B2 HfRu, -1.5% uniaxial strain along [111]; PET-MAD-S 1.6 (machine-learned potential) (remark: without LO-TO splitting); maximum zone-center phonon frequency (no LO-TO splitting) 166 cm⁻¹
ordered AlAs0.8P0.2 (I-4); GFN1-xTB (tight binding) (remark: without LO-TO splitting); maximum zone-center phonon frequency (no LO-TO splitting) 400 cm⁻¹
AuPSr2 (R3m); PET-OMat-S (machine-learned potential) (remark: without LO-TO splitting); maximum zone-center phonon frequency (no LO-TO splitting) 207 cm⁻¹
BaLuLiTe3 (P21/m); PET-MAD-S 1.6+D3(BJ) (machine-learned potential) (remark: without LO-TO splitting); maximum zone-center phonon frequency (no LO-TO splitting) 357 cm⁻¹
Ir3NbV2 (P4/mmm); HSEsol (remark: without LO-TO splitting); maximum zone-center phonon frequency (no LO-TO splitting) 320 cm⁻¹
Y2ScGaN4 (Cmmm); r2SCAN (remark: without LO-TO splitting); maximum zone-center phonon frequency (no LO-TO splitting) 654 cm⁻¹
AlIr4Nb2Ti (R-3m); PET-OMat-S (machine-learned potential) (remark: without LO-TO splitting); maximum zone-center phonon frequency (no LO-TO splitting) 384 cm⁻¹
Cu5SrTe6 (C2/m); PET-MAD-S 1.6 (machine-learned potential) (remark: without LO-TO splitting); maximum zone-center phonon frequency (no LO-TO splitting) 232 cm⁻¹
CoNbRu3Ti3 (P4mm); LDA (remark: doubtful; without LO-TO splitting); maximum zone-center phonon frequency (no LO-TO splitting) 363 cm⁻¹
AlRuNi2C (P4/mmm); MACE-MPA-0 (machine-learned potential) (remark: without LO-TO splitting); maximum zone-center phonon frequency (no LO-TO splitting) 412 cm⁻¹
Cr3Re2W6 (C2/m); PET-OMat-S (machine-learned potential) (remark: without LO-TO splitting); maximum zone-center phonon frequency (no LO-TO splitting) 249 cm⁻¹
InOSm3 (Pm-3m); MACE-MPA-0 (machine-learned potential) (remark: without LO-TO splitting); maximum zone-center phonon frequency (no LO-TO splitting) 301 cm⁻¹
PdCu4Ag (F-43m); MACE-MPA-0 (machine-learned potential) (remark: without LO-TO splitting); maximum zone-center phonon frequency (no LO-TO splitting) 322 cm⁻¹
montroydite (mercury monoxide) (Pnma), -1.5% uniaxial strain along [100]; PBEsol+D3(BJ) (remark: doubtful: it relaxed to a cell whose proportions differ from the given one's by over 8%; without LO-TO splitting); maximum zone-center phonon frequency (no LO-TO splitting) 459 cm⁻¹
GaIn6Sr2 (P-3m1); MACE-MPA-0 (machine-learned potential) (remark: without LO-TO splitting); maximum zone-center phonon frequency (no LO-TO splitting) 132 cm⁻¹
AsBi3Se2Te4 (Imm2); PET-MAD-S 1.6 (machine-learned potential) (remark: without LO-TO splitting); maximum zone-center phonon frequency (no LO-TO splitting) 174 cm⁻¹
ErGa5Ni (P4/mmm); SevenNet-0 (machine-learned potential) (remark: without LO-TO splitting); maximum zone-center phonon frequency (no LO-TO splitting) 224 cm⁻¹
CaH6Ti (R-3m); PBEsol (remark: doubtful: it relaxed to a cell whose proportions differ from the given one's by over 8%; without LO-TO splitting); maximum zone-center phonon frequency (no LO-TO splitting) 1525 cm⁻¹
Ag2Pd5Se (I4mm); PET-OMat-S (machine-learned potential) (remark: without LO-TO splitting); maximum zone-center phonon frequency (no LO-TO splitting) 227 cm⁻¹
Nb3Mo2Ru (Cmmm); PET-OMAD-S (machine-learned potential) (remark: without LO-TO splitting); maximum zone-center phonon frequency (no LO-TO splitting) 259 cm⁻¹
CScTeY (P63mc); HSE06 (remark: without LO-TO splitting); maximum zone-center phonon frequency (no LO-TO splitting) 513 cm⁻¹
CsHSi (P21/m); r2SCAN (remark: without LO-TO splitting); maximum zone-center phonon frequency (no LO-TO splitting) 1908 cm⁻¹
AlIrMgZr (F-43m); LDA (remark: without LO-TO splitting); maximum zone-center phonon frequency (no LO-TO splitting) 346 cm⁻¹
Al4CuNi2 (R-3m); MACE-MPA-0 (machine-learned potential) (remark: without LO-TO splitting); maximum zone-center phonon frequency (no LO-TO splitting) 306 cm⁻¹
PdRhTi6 (Pm-3); MACE-MPA-0 (machine-learned potential) (remark: without LO-TO splitting); maximum zone-center phonon frequency (no LO-TO splitting) 291 cm⁻¹
Ge4Ni4RuTi3 (P3m1); PET-OMat-S (machine-learned potential) (remark: without LO-TO splitting); maximum zone-center phonon frequency (no LO-TO splitting) 317 cm⁻¹
Mg2S3SeSn2 (R-3m); PET-OMAD-S (machine-learned potential) (remark: without LO-TO splitting); maximum zone-center phonon frequency (no LO-TO splitting) 329 cm⁻¹
fluorite-type titanium(II) hydride, +2% uniaxial strain along [110]; PBEsol (remark: doubtful: the cells may differ in a second way, such as a distortion that only some of them made, so their differences needn't come from the stated change; without LO-TO splitting); maximum zone-center phonon frequency (no LO-TO splitting) 1371 cm⁻¹
Ba2AgMg4Al3 (P-4m2); HSE06 (remark: without LO-TO splitting); maximum zone-center phonon frequency (no LO-TO splitting) 279 cm⁻¹
Mn4SSe2Te (I-42m); PET-OMat-S (machine-learned potential) (remark: not the ground state; without LO-TO splitting); maximum zone-center phonon frequency (no LO-TO splitting) 270 cm⁻¹
TaSi3CGe3 (P3m1); GFN1-xTB (tight binding) (remark: without LO-TO splitting); maximum zone-center phonon frequency (no LO-TO splitting) 765 cm⁻¹
SSe2Te3Zn6 (Pmm2); Stillinger-Weber (force field) (remark: without LO-TO splitting); maximum zone-center phonon frequency (no LO-TO splitting) 418 cm⁻¹